DFT results

the reaction Al(Me-amd)* → Al* + Me-amd* on Al-terminated NiAl(100) (Me-amd: N,N'-dimethylacetamidinate) was studied in rev-vdW-DF2, where its Al-N bond length in the transition state (breaking bond) equals 3.18 angstrom, its magnitude of the imaginary vibrational wavenumber at the saddle point, slab kept rigid equals 129 1/cm, its net Bader charge of the adsorbate at the transition state equals -2.28 e and its ΔZPE‡ (forward) equals -0.04 eV.

the reaction Al(N(CH3)2)3* → Al(N(CH3)2)2* + N(CH3)2* on Al/Sc-terminated Al3Sc(111) precovered with 2.0 acac per nm² (2.03 nm² cell, acac: acetylacetonate) was studied in rev-vdW-DF2, where its Al-N bond length in the transition state (breaking bond) equals 2.90 angstrom, its magnitude of the imaginary vibrational wavenumber at the saddle point, slab kept rigid equals 164 1/cm, its net Bader charge of the adsorbate at the transition state equals -1.27 e and its ΔZPE‡ (forward) equals -0.03 eV.